1. (1 1 0) Ti₂PdCu₂ surface (P4/nmm, #129), 6.7 Å film: HSEsol density of states within about 0.2 eV of the Fermi level 0.485 states/eV per atom
2. Hf5S8Se2, sheet: HSE12s electron affinity 4.9 eV
3. Ga₅AlN₅P (Cm, #8): PBEsol bulk modulus 160 GPa
4. Cs₆AlSb₃ (P2₁/m, #11): SCAN0 theoretical widest gap near the Fermi level 1.883 eV, theoretical gap between filled and empty levels 1.883 eV
5. CsCrVCl₆ (P312, #149), neutral lithium at an interstitial site, 27-atom cell: r²SCAN+rVV10 theoretical widest gap near the Fermi level 1.202 eV, theoretical gap between filled and empty levels 0.000 eV
6. LaCu2Zn4 (I4/mmm), (101) surface, 4.0 Å film: r2SCAN work function 4.3 eV
7. Cd₈SeTe₇ (R3m, #160): PBEsol elastic constant C13 28.98 GPa, elastic constant C33 68.94 GPa, elastic constant C44 12.33 GPa, Poisson's ratio (Hill average) 0.349
8. WMoCrC3 (P3m1), (11-20) surface, 4.3 Å film: HSE06 density of states within about 0.2 eV of the Fermi level 0.378 states/eV per atom